Calculated properties

| Crystal | Space group | Case | Functional | Remark | Result |
|---|---|---|---|---|---|
| Al2O5Sr2 | Ima2 | - | N12 | doubtful: it includes the strain energy of another functional's geometry | enthalpy of formation -2.89 eV/atom |
| AlTi2Zn | P4/mmm | neutral titanium vacancy, 32-atom supercell | r2SCAN | - | mean outward relaxation of the nearest neighbours around the defect -0.030 Å; largest host-atom relaxation distance 0.058 Å |
| Ge3Y5 | P6_3/mcm | silver replacing germanium, site fraction 1/12 | vdW-DF2 | - | density of states within about 0.4 eV of the Fermi energy 0.725 states/eV per atom |
| Ba3F3N | P2_1/m | phosphorus replacing nitrogen, site fraction 1/4 | MACE-MPA-0 (machine-learned potential) | - | substitution energy -0.66 eV |
| Fe2Ir2Rh2Pt3 | Cm | - | MACE-MPA-0 (machine-learned potential) | not the ground state | ΔE_mix vs. C2/m Fe2Ir4Pt3 and C2/m Fe2Rh4Pt3 -6.037 meV/atom |
| Ag2ZnGeTe4 | I-42m | Bi substituting for Te, 1 in 16 | r2SCAN | - | density of states within about 0.4 eV of the Fermi energy 0.217 states/eV per atom |
| AuCZr3 | Cmcm | neutral zirconium vacancy (15-fold site), 30-atom simulation cell, with respect to the elemental phases | SG4 | doubtful: it includes the strain energy of another functional's geometry | defect formation enthalpy ΔHf 4.73 eV |
| LaRh6Sn4 | P-6m2 | platinum replacing rhodium (12-fold site), site fraction 1/18 | HSE06 | - | density of states within about 0.4 eV of the Fermi energy 0.324 states/eV per atom |
| AuGa3Sc2 | P3m1 | - | AM05 | - | density of states within about 0.2 eV of the Fermi energy 0.255 states/eV per atom |
| Mo2Ta3W | - | (100) thin film, around 9 Å in thickness, indices relative to the ordered structure's axes, outermost Mo exchanged for Ru | PBEsol | doubtful | density of states within about 0.2 eV of the Fermi energy 0.789 states/eV per atom |
| AsB3PSb | Cm | - | MACE-MPA-0 (machine-learned potential) | - | enthalpy of formation 0.07 eV/atom |
| NbTi2Mo2S10 | Cm | - | HSE06+D3(BJ) | doubtful: it includes the strain energy of another functional's geometry | enthalpy of formation -1.18 eV/atom |
| Al3Y3Zn2 | Cmcm | - | r²SCAN+D3(BJ)-ATM | - | mean atomic volume 21.3 Å3/atom |
| PtNiCu3 | C2 | Fe substituting for Ni, 1 in 7 | PBEsol | - | density of states within about 0.4 eV of the Fermi energy 0.830 states/eV per atom; spin polarization ratio near the Fermi energy -15.39 %; total spin magnetic moment of the cell 4.138 μB; largest local magnetic moment (spin contribution) 2.983 μB |
| Cr2O8Sr3 | C2 | - | PET-OMat-S (machine-learned potential) | - | lowest zone-center optical phonon frequency (negative if imaginary) -50.34 cm⁻¹ |
| BaLaO6SrTa | Cm | - | SCAN | doubtful | electron effective mass m* 0.88 m_0 |